First-principles data

- HfSSe (C2/m), sheet, 3 layers: HSE06@PBE calculated VBM–CBM gap 1.60 eV
- ferroelectric NbLiO3 (R3c, #161), (11-20) facet, 10.3 Å slab: AM05 calculated VBM–CBM gap 3.11 eV [lab value: bulk NbLiO3 (R3c): optical gap 3.78 eV (single crystal, indirect, non-reduced crystal, optical absorption)]